rSCAN gives orthorhombic InAl₃P₃Sb [Pmm2, No. 25] (+2% uniaxial strain along [001]) a computed E_g of 1.08 eV.
TASK gives hexagonal CsRbNaAs [P6₃mc, No. 186] (remark: doubtful) a directionally averaged hole effective mass (harmonic mean) of 1.634 m₀.
DFT-PBEsol predicts that tetragonal CsRbBrI [P4/mmm, No. 123] (remark: without LO-TO splitting) has an ω_max(Γ) of 85 cm⁻¹.
WC predicts that tetragonal Sc₂Ru₄GaIn [P4/mmm, No. 123] (remark: doubtful: it includes the strain energy of another functional's geometry) has a ΔH_f of -0.34 eV per atom.
hybrid DFT (HSE06) predicts that tetragonal CdZnSnSe₄ [I-4, No. 82] has a unit-cell parameter a of 5.853 angstrom, a lattice constant c of 11.33 angstrom, a volumetric mass density of 5.239 g cm⁻³ and an average nearest-neighbor distance of 2.518 angstrom.
DFT (r2SCAN) predicts that orthorhombic BaYCuTe₃ [Cmcm, No. 63] has a ΔH_f of -1.49 eV per atom.
rVV10 gives triclinic C₁₀H₁₁NTe [P-1, No. 2] a CBM effective mass of 2.38 m₀.
rev-vdW-DF2 predicts that CuClI [P21/m] has a DOS near E_F (about ±0.2 eV) of 1.251 states/eV per atom.
DFT-PBEsol predicts that monoclinic AlCu₆ [C2/m, No. 12] has a ΔH_f of -0.08 eV per atom.
DD-r2SCANH gives KLiTeBr4Cl2 [C2] a computed lowest direct bandgap of 4.219 eV.
DFT (r2SCAN) predicts that rhombohedral PbMoF₆ [R-3, No. 148] has a DOS near E_F (about ±0.2 eV) of 0.943 states/eV per atom, a spin polarisation near the Fermi level of 100 % and a max. atomic spin moment m_s of 1.755 μB.
DFT (r2SCAN) gives orthorhombic Cd₆MgZnS₆Se₂ [Fmm2, No. 42] (+1.2% biaxial strain in the (010) plane) a largest Zn–ligand distance in the first coordination shell of 2.385 angstrom and a strain perpendicular to the (010) plane of -1.155 %.